Calculated properties

| crystal | system | method | remark | lattice constant a [Å] | lattice constant c [Å] |
|---|---|---|---|---|---|
| AlN with dual cation substitution by Zn (16.7%) and Zr (16.7%) in the layered-hexagonal (h-BN-type) phase, layers held planar | in-plane lattice fixed to that of wurtzite (0001) at +3% biaxial strain, one Al₃₂Zn₈Zr₈N₄₈ special quasirandom structure | LDA | not checked against measurements | 3.296 | 4.418 |